We ran r²SCAN on a (1 0 0)-oriented YSc2N3 surface (#129) (6.5 Å film) and found that its IP is 3.28 eV.